{"formula": "NiCu11Hf4", "sg": "Cm", "xc": "HSE", "remark": "doubtful: it includes the strain energy of another functional's geometry", "energy relative to the composition-weighted average of HfNi3 and HfCu3 in their Pmmn forms [meV/atom]": -2.059}
{"formula": "NiCu2Hf", "sg": "Pmn21", "xc": "HSE", "remark": "doubtful: it includes the strain energy of another functional's geometry", "energy relative to the composition-weighted average of HfNi3 and HfCu3 in their Pmmn forms [meV/atom]": -3.584}